Simulation summary

formula, space group, theory, remark, result
SnSiO3, "Cmcm, orthorhombic", SevenNet-l3i5 (machine-learned potential), without LO-TO splitting, highest zone-center phonon 692 cm⁻¹
Fe3Co3Ni4, P3m1, DFT-LDA, -, computed band gap 0.00 eV